DFT results

Compound  Symmetry  Theory  Remark  Result
AgRu2Zr3  P4/mmm, No. 123  r²SCAN  -  unscreened Drude ħω_p 4.00 eV; lowest of the three principal unscreened plasma energies 2.78 eV; first (lowest) plasmon energy 12.31 eV; Q_LSP (−ε′/ε″) at 633 nm 0.05; opaque-surface solar absorptance α_sol 43 %; light transmittance τv of a 10 nm layer 25 %
BaLaIn2Sn2  P-3m1  r²SCAN  -  electronic density of states at the Fermi level N(EF) 0.38 per eV per atom
CuPdMg3  Cmcm, No. 63  r²SCAN  metallic, and in good metals electrons carry most of the heat  Pugh ratio (K/G) 2.00; P-wave velocity VP 4.87 km/s; transverse wave speed cT 2.67 km/s; Debye-averaged speed of sound 2.97 km/s; characteristic Debye temperature Θ 346 K; κL,min 0.86 W m⁻¹ K⁻¹
AlAuSc  P-62c, No. 190  r²SCAN  -  lightness in the CIE L*a*b* color space 79; CIE 1976 a* coordinate -2; b* value 2; C*ab 3
Sc2RuIn3  P63/mmc  r²SCAN  -  average Bader charge of Sc 1.42 e; average Bader charge of Ru -1.36 e; average Bader charge of In -0.50 e
In3CuY2  P3m1, No. 156  r²SCAN  -  resistivity–mean free path product along the worst axis 122 ×10⁻¹⁶ Ω m²
YSc3Mg4  P4/mmm  r²SCAN  -  optical dielectric constant (real part, 633 nm) -3.5; ε2 at 633 nm 17
PdNiTa  Cmcm, No. 63  r²SCAN  -  formation energy from the elements -0.36 eV per atom
Li4SiO4 (lithium orthosilicate)  Cmcm, No. 63  r²SCAN  -  electron effective mass along a 0.59 m₀; electron m* (∥ b) 0.64 m₀; electron effective mass along [001] 0.69 m₀
Au8CuSi2  Immm, No. 71  r²SCAN  -  unscreened Drude ħω_p 5.78 eV; lowest of the three principal unscreened plasma energies 5.12 eV; first (lowest) plasmon energy 11.79 eV; Q_LSP (−ε′/ε″) at 633 nm 0.70; opaque-surface solar absorptance α_sol 30 %; light transmittance τv of a 10 nm layer 25 %
BiAuCaBa  F-43m, No. 216  r²SCAN+rVV10  -  energy above the convex hull 84 meV per atom; energy of cohesion 3.62 eV per atom; theoretical density 7.73 g/cm³; spin-orbit-corrected formation energy per atom -0.903 eV per atom
paraelastic neodymium pentaphosphate  -  r²SCAN  -  me* 0.58 m₀
ScCeO2Se  P4mm, No. 99  r²SCAN  -  valence-band separation Ev1 − Ev2 within the VBM spin channel 1.97 eV
OsSbSe  P2_1/c, No. 14  r²SCAN  -  shortest Os–Se distance 2.45 angstrom; shortest Os–Sb distance 2.64 angstrom
Ce3Ba4O10  I4/mmm, No. 139  r²SCAN  -  2p-projected electron count per O site in the occupied bands 4.9; occupied O 2p band center relative to the valence band maximum -1.44 eV
Sn5FrCl11  C2/m, No. 12  r²SCAN+rVV10  -  shortest Sn–Cl distance 2.60 angstrom; shortest Fr–Cl distance 3.55 angstrom
NiLuGe  Pnma, No. 62  r²SCAN  -  shortest Ni–Ge distance 2.41 angstrom; shortest Lu–Ni distance 2.85 angstrom
Ti2S  Pnma  r²SCAN  -  interband part of Im ε(ω) at a photon energy of 3 eV 16; interband part of Im ε(ω) at a photon energy of 5 eV 7.8
VC10O6N3H8  C2, No. 5  r²SCAN  -  non-SOC r2SCAN band gap 3.19 eV
In4PtY5  P4/mmm, No. 123  r²SCAN  -  4d-projected electron count per Y site in the occupied bands 2.1; barycentre of the filled part of the Y 4d band referenced to the Fermi energy -2.24 eV; 5d-projected electron count per Pt site in the occupied bands 9.0; barycentre of the filled part of the Pt 5d band referenced to the Fermi energy -3.56 eV; 5s-projected electron count per In site in the occupied bands 1.2; barycentre of the filled part of the In 5s band referenced to the Fermi energy -5.85 eV
CrTiSe4  P2/m  r²SCAN+rVV10  -  average volume per atom 21.8 Å^3/atom
Pd12Mn3Sb  P4/mmm, No. 123  r²SCAN  -  magnetisation μ0M 0.71 T; spin polarization of the density of states at the Fermi level -38 %
Re2Ba3LiO9  P-3m1, No. 164  r²SCAN  -  5d-projected local density of states at the Fermi level per eV per barium atom 0.026; 5d-projected local density of states at the Fermi level per eV per rhenium atom 0.56; 2p-projected local density of states at the Fermi level per eV per oxygen atom 0.074
MnCoNd2O6  P2_1/c, No. 14  r²SCAN+U  -  elastic modulus c11 286 GPa; elastic modulus c12 140 GPa; elastic modulus c13 135 GPa; elastic modulus c22 219 GPa; elastic modulus c23 120 GPa; elastic modulus c33 294 GPa
Ta3SnTe6  P6_3/mcm, No. 193  r²SCAN+rVV10  -  electric field gradient Vzz at Sn 3.64 ×10²¹ V/m²; electric field gradient asymmetry η at the tin nucleus 0.00; electric field gradient Vzz at Te 9.36 ×10²¹ V/m²; electric field gradient asymmetry η at the tellurium nucleus 0.65
C24H23BrO3  P1  r²SCAN+rVV10  -  shortest C–H distance 1.08 angstrom; shortest C–O distance 1.21 angstrom; nearest-neighbour spacing d(C–C) 1.37 angstrom; shortest C–Br distance 1.98 angstrom
C4H8N12O6  P2_1/c, No. 14  r²SCAN+rVV10  -  hole effective mass at 9° from [10−1] 1.8 m₀; hole effective mass at 11° from [101] 3.3 m₀; hole eff. mass (b direction) 4.4 m₀
YInBi2  P4/mmm  r²SCAN+rVV10  -  intensity reflection coefficient at 450 nm 59 %; intensity reflection coefficient at 550 nm 65 %; intensity reflection coefficient at 633 nm 68 %; intensity reflection coefficient at 650 nm 68 %
InSc2  P-62m, No. 189  r²SCAN  -  magnetisation μ0M 0.20 T; spin polarization of the density of states at the Fermi level 32 %
GeSe (germanium selenide)  R-3m, No. 166  r²SCAN+SOC  -  VB spin splitting 0.00 meV; coefficient α of the SOC-induced valence-band spin splitting 0.00 eV Å; spin-orbit-induced spin splitting in the conduction band 0.00 meV; spin-splitting coefficient αCB 0.00 eV Å
WHfCa2O6  P2_1/c, No. 14  r²SCAN+U  -  ⟨μ_spin(W)⟩ including induced moments 2 Bohr magnetons
UCuCa2S5  Cmc2_1, No. 36  r²SCAN  -  average volume per atom 23.3 Å^3/atom